Calculations on Ga substituting for Si (GaSi) (site 1 of 2) in delta′-strontium metasilicate (1/8 substitution) with r²SCAN+D4 yield a total magnetization of the cell of 1 Bohr magnetons and a maximum site-projected spin moment of 0.572 Bohr magnetons.